Calculated properties

Sr on Al's site in a stack of amorphous Al2O3 between Mo(110) electrodes with 6.2 more O per nm², 2.4 Å from the electrode's outer plane at interface 1, at a site bonded to 5 O, 8.9×10¹³ per cm² / LAK (remark: one site in one model; not checked against measurements) / formation energy at the electrode's Fermi level (against fcc Sr and fcc Al) 1.90 eV
F interstitial in a TaN(001)/amorphous SiO₂/TaN(001) stack containing 4.0 additional O per nm², distance to the outermost electrode plane 1.7 Å, interface 1, sheet density 8.0×10¹³ cm⁻² / r²SCAN (remark: one site in one model; not checked against measurements) / formation energy with the electron reservoir at the electrode Fermi level and F₂ molecules as the atomic reservoir -4.28 eV
N substituting for O in a TiN(001)/monoclinic HfO₂(010)/TiN(001) stack carrying 3.7 extra O atoms per nm², 4.3 angstrom from the electrode's outer atomic plane at interface no. 1, inside monoclinic HfO₂, bonding partners 3 Hf, 9.4×10¹³ per square centimetre / LAK (remark: one site in one model; not checked against measurements) / formation energy with the electron reservoir at the electrode Fermi level and N₂ and O₂ molecules as the atomic reservoirs 3.75 eV